{"formula": "ThVO3N", "sg": "C2/m", "xc": "HSE06", "Young's modulus E from the HSE06 hybrid functional [GPa]": 147, "shear modulus (HSE06) [GPa]": 55, "B [GPa]": 160}
{"formula": "La3AcAl4O12", "sg": "I4/mmm", "xc": "HSE06", "Young's modulus E from the HSE06 hybrid functional [GPa]": 342, "shear modulus (HSE06) [GPa]": 140, "B [GPa]": 207}
{"formula": "SrLa2Al2SiO9", "sg": "I4/mmm", "xc": "HSE06", "Young's modulus E from the HSE06 hybrid functional [GPa]": 354, "shear modulus (HSE06) [GPa]": 145, "B [GPa]": 212}
{"formula": "MnTi2O6", "sg": "Pbcn", "xc": "HSE06", "Young's modulus E from the HSE06 hybrid functional [GPa]": 295, "shear modulus (HSE06) [GPa]": 114, "K_HSE06 [GPa]": 237, "E/ρ [GPa cm³/g]": 63.1}
{"formula": "GdNiO2", "sg": "C2/m", "xc": "HSE06", "Young's modulus E from the HSE06 hybrid functional [GPa]": 69, "shear modulus (HSE06) [GPa]": 25, "B [GPa]": 119}
{"formula": "AlV2B2O8", "sg": "P21/c", "xc": "HSE06", "Young's modulus E from the HSE06 hybrid functional [GPa]": 279, "shear modulus (HSE06) [GPa]": 110, "B [GPa]": 196}
{"formula": "W10O3N15", "sg": "Cm", "xc": "HSE06", "Young's modulus E from the HSE06 hybrid functional [GPa]": 476, "shear modulus (HSE06) [GPa]": 195}
{"formula": "Ba2GaSi2O7Cl", "sg": "P4bm", "xc": "HSE06", "Young's modulus E from the HSE06 hybrid functional [GPa]": 131, "shear modulus [GPa]": 51.2, "K_HSE06 [GPa]": 98, "ν_poly": 0.277}
{"formula": "Ni7Mn8O24", "sg": "P3", "xc": "HSE06", "Young's modulus E from the HSE06 hybrid functional [GPa]": 307, "shear modulus (HSE06) [GPa]": 121, "K_HSE06 [GPa]": 221, "highest single-crystal Young's modulus over all directions (Y_max) [GPa]": 327}
{"formula": "Zn2V3O8", "sg": "P63mc", "xc": "HSE06", "Young's modulus E from the HSE06 hybrid functional [GPa]": 133, "shear modulus (HSE06) [GPa]": 49, "B [GPa]": 166}
{"formula": "LiBa3RuIrO9", "sg": "P63mc", "xc": "HSE06", "Young's modulus E from the HSE06 hybrid functional [GPa]": 97, "shear modulus (HSE06) [GPa]": 37, "B [GPa]": 86}
{"formula": "LuBi2Pa3O12", "sg": "C2/m", "xc": "HSE06", "Young's modulus E from the HSE06 hybrid functional [GPa]": 209, "shear modulus (HSE06) [GPa]": 79, "K_HSE06 [GPa]": 199, "acoustic impedance Z [MRayl]": 55.9}